First-principles data

compound & functional & shortest center-to-ligand Cr-P distance [Å] & longest Cr–P distance from central atom to ligand [Å] & intrinsic atomic orbital charge on the central Cr [e] & q_Bader(Cr), central atom [e] \\
\hline
gaseous Cr(PF3)5 & PBE0-D3(BJ) & 2.135 & 2.200 & -0.27 & 0.62 \\